| Crystal | Symmetry | Theory | Largest ω_LO among the polar modes [1/cm] |
|---|---|---|---|
| Ba2NdRuO6 | No. 12 | r2SCAN and HSE06 | 710 |
| CaMgTe2 | R-3m | r2SCAN and r2SCAN+rVV10 | 258 |